BaPbSnTeSe2 (space group No. 31); r2SCAN+rVV10; average volume per atom: 32.7 Å^3/atom
Nb2CI2 (space group No. 164); r2SCAN+D4; average volume per atom: 21.6 Å^3/atom
La5Bi3 (space group No. 193); r2SCAN+rVV10; average volume per atom: 34.0 Å^3/atom
Co3Ni2Pt4 (space group C2/m); r²SCAN; average volume per atom: 13.1 Å^3/atom
Hf2Te (space group No. 12); GGA-PBEsol; average volume per atom: 25.2 Å^3/atom
Rb2AgVTe4 (space group No. 70); r2SCAN+rVV10; average volume per atom: 35.7 Å^3/atom
Hg2Zn33IrTe36 (space group Pmm2); r²SCAN; average volume per atom: 28.8 Å^3/atom
PdGeSb (space group No. 14); r²SCAN; average volume per atom: 20.5 Å^3/atom